TiN (titanium nitride) (Fm-3m, no. 225), open step (edge ∥ [11-2]) on the (111) surface (N termination), most stable PBEsol step-edge termination at mid-range chemical potentials (least coordinated atom: N, CN 3), N-deficient by 1 per step repeat unit referenced to crystal plus terraces, without reconstruction, 1 layer high, derived from the (375) vicinal face with 7.4 Å terraces by PBEsol (remark: the same calculation in r2SCAN+rVV10 missed its lab check; the unreconstructed terrace may be unstable against steps) => step formation energy per period (chemical potentials midway between the pure elements' limits) -1646 meV, step formation energy per length (chemical potentials midway between the pure elements' limits) -319.3 meV/Å, step formation energy per period (Ti-rich, at pure Ti's chemical potential) -3590 meV, step formation energy per period (N-rich, at pure N's chemical potential) 297 meV
RuAl (ruthenium aluminide) (Pm-3m, no. 221), [1-10] step on the (110) surface, unreconstructed single-layer step, vicinal (3 3 -1) surface, terrace width 8.9 Å, second most stable edge termination in PBEsol at mid-range chemical potentials, lowest-coordinated atom Ru (CN 7), deficit of 0.5 Al atoms per period relative to bulk and terraces by RPBE on rescaled PBEsol geometries (remark: the same calculation in r2SCAN+rVV10 missed its lab check) => step formation energy per period (chemical potentials midway between the pure elements' limits) 1405 meV, step formation energy per length (chemical potentials midway between the pure elements' limits) 329.0 meV/Å, step formation energy per period (Ru-rich, at pure Ru's chemical potential) 1091 meV, step formation energy per period (Al-rich, at pure Al's chemical potential) 1720 meV
Ru (ruthenium) (P6<sub>3</sub>/mmc, no. 194), step edge parallel to [-12-10] (vicinal tilt toward (0001)) between (10-11) terraces, vicinal surface: (10-12), unreconstructed, step height: one layer, terrace width: 6.0 Å, terrace termination: short d<sub>12</sub>, edge termination: lowest PBEsol energy, min. CN: 7 (Ru) by LDA on rescaled PBEsol geometries (remark: the same calculation in r2SCAN+rVV10 missed its lab check; depends on the convention for the terraces' area, here their perpendicular projection) => step formation energy per period 435 meV, step formation energy per length 162.8 meV/Å
NiAl (Pm-3m), step along [010] on the Al-ended (100) surface, unreconstructed, one layer high, from the vicinal (401) surface with terraces 11.4 Å wide, second lowest-energy edge termination in PBEsol at midway chemical potentials, whose least coordinated atom is Al with 6 neighbours, with 0.5 more Al atoms per period than the crystal and its terraces would have by LDA on rescaled PBEsol geometries (remark: the same calculation in r2SCAN+rVV10 missed its lab check; may include a rearrangement that the flat terrace's cell can't make) => step formation energy per period (chemical potentials midway between the pure elements' limits) 552 meV, step formation energy per length (chemical potentials midway between the pure elements' limits) 194.5 meV/Å, step formation energy per period (Ni-rich, at pure Ni's chemical potential) 907 meV, step formation energy per period (Al-rich, at pure Al's chemical potential) 197 meV